First-principles data

Within ωB97X-D3(BJ), gaseous Ta(CH3)3(OH)Cl is found to have a permanent dipole moment of 3.86 D.

Within rev-vdW-DF2, gaseous Cd2I4, the dimer of CdI2 (from the P3m1 crystal, 13 f.u. per primitive cell) is found to have a total dipole moment of 0.00 D.